Simulation summary

HfTa2Si2C5 (P3m1, trigonal) | GGA-PBEsol | computed band gap: 0.0 eV